We ran the relaxation of a second structure type (r2SCAN) on NaScS2 (No. 166) and found that its calculated Kohn–Sham gap of the chalcopyrite polymorph is 3.34 eV.